Simulation summary

Within r²SCAN, Ca3Se2S (Immm) is found to have an elongation ratio of the Wulff shape of 1, a flatness of the equilibrium crystal shape of 1.007, an area fraction of the dominant facet family in the Wulff shape of 67 %, a Wulff-shape surface energy Σγ_hkl A_hkl/ΣA_hkl of 0.46 J m-2, a 5 nm particle formation energy of -2.254 eV per atom and a Wulff shape sphericity Ψ of 0.81.
Within r²SCAN+U, Y7Mn8TiTe8O48 (P-1) (remark: the magnetic order is undecided) is found to have a maximum local magnetic moment of 3.37 μB, a spontaneous magnetization of 0.44 T and an energy gain of the FM state over the most stable alternative spin configuration of 0.0 meV per magnetic atom.
Within r²SCAN, the (0001) surface of TlNdSe2 (R-3m) (remark: may be polar) is found to have a surface formation energy of 0.69 J m-2.
Within r²SCAN, IrPb2O6 (Pnnm) is found to have an atomic volume of 14.2 Å³/atom.
A (102)-oriented surface of Sn2Au3Ca (Pnma) was studied in r²SCAN, where its vacuum work function equals 3.85 eV.
Within r²SCAN, Co21Sc2B6 (Fm-3m) is found to have a crystallographic density D_x of 7.93 g/cm3, a ΔE vs. competing phases of 43 meV/atom, a crystal binding energy relative to isolated atoms of 5.17 eV per atom and a Fermi-level density of states of 0.85 per eV per atom.
VMn2O5 (Pnma) was studied in r²SCAN+U, where its magnetization M equals 0.50 μB per atom.
Zr2Ni4Zn3 (C2/m) was studied in r²SCAN, where its bulk modulus B equals 152 GPa.
Within r²SCAN+rVV10, TaTiC2 (R-3m) is found to have a magnetization M of 0.00 μB per atom.
A (101)-oriented surface of Bi4PbS7 (Cm) was studied in r²SCAN+rVV10, where its surface formation energy equals 0.47 J m-2.
Within r²SCAN, a neutral Zn vacancy in Zn3WN4 (Pmn21) (Zn-rich) is found to have a defect formation enthalpy ΔH_f of 4.92 eV.
Within r²SCAN, Hf4SrN6 (C2/m) is found to have an atomic volume of 13.8 Å³/atom.